Calculated properties

compound & space group & system & method & remark & result \\
\hline
rock-salt LaAs(111) & Fm$\bar{3}$m & outermost layer a half-occupied layer of As, subsurface La & r2SCAN+rVV10 & - & outward displacement of the outermost As atoms relative to the slab centre -0.34 Å \\
tetragonal ZnYAsO & P4/nmm & Y-site Nd, growth conditions giving the lowest defect formation energy & r2SCAN with HSE06 band edges & - & formation energy at the VBM for charge state 0 0.03 eV \\
Sr2ZnP2 & Ibam & Zn on P's site & r2SCAN+rVV10 with HSE06 band edges & - & no. of unpaired e⁻ (charge +3) 0.00; no. of unpaired e⁻ (charge +2) 1; no. of unpaired e⁻ (charge 0) 1 \\
Pb2NbO2(SeO3)2Cl & P21 & interstitial H, in the growth that favours it most & r2SCAN with HSE06 band edges & - & formation energy at the VBM for charge state +1 -1.69 eV; formation energy at the VBM for charge state -1 4.17 eV \\
tetradymite (Bi2Te2S) & R-3m & Pb on Bi's site & DD-RSH-CAM & - & acceptor ionization energy (0/-1) 0.00 eV; E$_{c}$ − ε(0/-1) 0.65 eV \\
tetragonal In$_{2}$CuPS$_{2}$ & I$\bar{4}$m2 & Cu on the In site, growth conditions giving the lowest defect formation energy & r2SCAN with HSE06 band edges & further charges may be stable & formation energy ΔE$_{f}$ with the Fermi level at the center of the bandgap 1.56 eV \\
Ba5SnTe6 & C2/m & K on Ba's site, site 2a at 0 0 0, in the growth that favours it most & r2SCAN+rVV10 with HSE06 band edges & further charges may be stable & formation energy at the VBM for charge state -1 0.99 eV \\
skutterudite Ru$_{4}$YP$_{12}$(110) & - & outermost layer 2 P, subsurface Ru$_{2}$P$_{2}$ and, on the other side, outermost layer P, subsurface 2 P & r²SCAN & - & mean specific surface energy 1.56 J/m²; directionally averaged mean tensile surface stress f -0.3 N/m \\
cubic CoFe$_{7}$(110) & Im$\bar{3}$m & outermost layer 4 Fe, subsurface Fe$_{3}$Co & r²SCAN & - & work function Φ 4.88 eV \\
Hf$_{0.762}$Cr$_{0.238}$Se$_{2}$ & P$\bar{3}$m1 & random alloy & r2SCAN+rVV10 & - & formation energy per atom -1.31 eV/atom \\
Al4CO4 & Cmc21 & neutral Al vacancy, site 8b at 0.23 0.34 0.79, Al-rich & r²SCAN & - & unrelaxed formation energy E$_{f}$ 11.26 eV; change in total magnetization 1 Bohr magnetons \\
hexagonal ordered W$_{0.5}$Mo$_{0.5}$SeS & P$\bar{6}$m2 & S-site F & r2SCAN+rVV10 with HSE06 band edges & - & FWHM at room temperature of the luminescence from electron capture by a centre of charge +1 0.36 eV \\
monoclinic InLiBr$_{4}$ & C2/m & - & r2SCAN+rVV10 & - & layer thickness between outermost atomic planes 3.16 Å; relaxation strain of the exfoliated layer 0.0 %; interlayer d-spacing of the bulk 6.25 Å; shortest interlayer contact distance d$_{min}$ 3.85 Å \\
tetragonal Al$_{2}$MnTe$_{4}$(103) & I$\bar{4}$2m & outermost layer Te, subsurface Al & r2SCAN+rVV10 & - & local magnetic moment of the topmost Mn atoms 4.36 Bohr magnetons \\
trigonal Al$_{2}$CaGe$_{2}$O$_{8}$(0001) & P$\bar{3}$ & outermost layer a half-occupied layer of Ca, subsurface 3 O, from the bulk band edges & HSE06 & - & ionization energy 6.57 eV \\
wurtz-stannite CdAg$_{2}$SiS$_{4}$ & - & S-site N, 2a position with (x, y, z) = (0, 0.39, 0.87) & HSE06 & - & acceptor ionization energy (0/-1) 0.54 eV; E$_{c}$ − ε(0/-1) 1.66 eV \\